DFT results

[r2SCAN0] ScCoH₆ (No. 166): calculated lowest direct bandgap = 2.968 eV